DFT results

r2SCAN+rVV10 shifted to the HSE06 gap predicts that triclinic CsNpSiS4 (P-1, #2) has a photon energy hν at the 1 per micron onset of direct absorption of 3.19 eV, a calculated optical absorption onset relative to Eg of 0.03 eV, a photon energy hν at the 10 per micron onset of direct absorption of 3.78 eV, a direct absorption coefficient at 589 nm of 0.00 per μm and a theoretical maximum power conversion efficiency of a 0.5 μm thick solar cell from direct absorption of 2.8 %.
r2SCAN+rVV10 shifted to the HSE06 gap predicts that monoclinic C8H22I6N2Pb (P2_1/c, #14) has a photon energy hν at the 1 per micron onset of direct absorption of 2.81 eV, a calculated optical absorption onset relative to Eg of 0.01 eV, a photon energy hν at the 10 per micron onset of direct absorption of 3.55 eV, a direct absorption coefficient at 589 nm of 0.00 per μm and a theoretical maximum power conversion efficiency of a 0.5 μm thick solar cell from direct absorption of 6.4 %.
r2SCAN+rVV10 shifted to the HSE06 gap gives Na3Tm2BiSe6 (C2/m) (remark: 4f levels left out) a photon energy hν at the 1 per micron onset of direct absorption of 3.53 eV, a calculated optical absorption onset relative to Eg of 0.27 eV, a photon energy hν at the 10 per micron onset of direct absorption of 3.59 eV, a direct absorption coefficient at 589 nm of 0.00 per μm and a theoretical maximum power conversion efficiency of a 0.5 μm thick solar cell from direct absorption of 1.1 %.
r2SCAN+U shifted to the HSE06 gap predicts that monoclinic Ce(SO4)(OH) (P2_1/c, #14) has a photon energy hν at the 1 per micron onset of direct absorption of 4.64 eV, a calculated optical absorption onset relative to Eg of 0.01 eV, a photon energy hν at the 10 per micron onset of direct absorption of 7.50 eV, a direct absorption coefficient at 589 nm of 0.00 per μm and a theoretical maximum power conversion efficiency of a 0.5 μm thick solar cell from direct absorption of 0.0 %.
r2SCAN shifted to the HSE06 gap predicts that CrVO4-type indium phosphate has a photon energy hν at the 1 per micron onset of direct absorption of 6.07 eV, a calculated optical absorption onset relative to Eg of 1.36 eV, a photon energy hν at the 10 per micron onset of direct absorption of 6.53 eV, a direct absorption coefficient at 589 nm of 0.00 per μm and a theoretical maximum power conversion efficiency of a 0.5 μm thick solar cell from direct absorption of 0.0 %.
r2SCAN shifted to the HSE06 gap gives monoclinic K3Y2BiO6 (C2/m, #12) a photon energy hν at the 1 per micron onset of direct absorption of 4.30 eV, a calculated optical absorption onset relative to Eg of 0.03 eV, a photon energy hν at the 10 per micron onset of direct absorption of 4.34 eV, a direct absorption coefficient at 589 nm of 0.00 per μm and a theoretical maximum power conversion efficiency of a 0.5 μm thick solar cell from direct absorption of 0.0 %.
r2SCAN shifted to the HSE06 gap predicts that triclinic ZnTiSb2O6 (P1, #1) has a photon energy hν at the 1 per micron onset of direct absorption of 4.04 eV, a calculated optical absorption onset relative to Eg of 0.23 eV, a photon energy hν at the 10 per micron onset of direct absorption of 4.27 eV, a direct absorption coefficient at 589 nm of 0.00 per μm and a theoretical maximum power conversion efficiency of a 0.5 μm thick solar cell from direct absorption of 0.0 %.
r2SCAN shifted to the HSE06 gap predicts that trigonal SrSnWO6 (P-31c, #163) has a photon energy hν at the 1 per micron onset of direct absorption of 4.29 eV, a calculated optical absorption onset relative to Eg of 0.20 eV, a photon energy hν at the 10 per micron onset of direct absorption of 4.85 eV, a direct absorption coefficient at 589 nm of 0.00 per μm and a theoretical maximum power conversion efficiency of a 0.5 μm thick solar cell from direct absorption of 0.0 %.
r2SCAN shifted to the HSE06 gap predicts that monoclinic TiSn9O20 (C2/m, #12) has a photon energy hν at the 1 per micron onset of direct absorption of 4.03 eV, a calculated optical absorption onset relative to Eg of 0.76 eV, a photon energy hν at the 10 per micron onset of direct absorption of 4.71 eV, a direct absorption coefficient at 589 nm of 0.00 per μm and a theoretical maximum power conversion efficiency of a 0.5 μm thick solar cell from direct absorption of 0.1 %.
r2SCAN+rVV10 shifted to the HSE06 gap gives tetragonal AgGaSiSe4 (I-4, #82) a photon energy hν at the 1 per micron onset of direct absorption of 2.95 eV, a calculated optical absorption onset relative to Eg of 0.15 eV, a photon energy hν at the 10 per micron onset of direct absorption of 3.40 eV, a direct absorption coefficient at 589 nm of 0.00 per μm and a theoretical maximum power conversion efficiency of a 0.5 μm thick solar cell from direct absorption of 4.8 %.
r2SCAN shifted to the HSE06 gap gives monoclinic Na2Li3CuO4 (C2/m, #12) a photon energy hν at the 1 per micron onset of direct absorption of 3.15 eV, a calculated optical absorption onset relative to Eg of 0.58 eV, a photon energy hν at the 10 per micron onset of direct absorption of 3.31 eV, a direct absorption coefficient at 589 nm of 0.00 per μm and a theoretical maximum power conversion efficiency of a 0.5 μm thick solar cell from direct absorption of 2.4 %.
r2SCAN+rVV10 shifted to the HSE06 gap predicts that monoclinic CH7N7O4 (Pc, #7) has a photon energy hν at the 1 per micron onset of direct absorption of 4.17 eV, a calculated optical absorption onset relative to Eg of 0.51 eV, a photon energy hν at the 10 per micron onset of direct absorption of 4.38 eV, a direct absorption coefficient at 589 nm of 0.00 per μm and a theoretical maximum power conversion efficiency of a 0.5 μm thick solar cell from direct absorption of 0.2 %.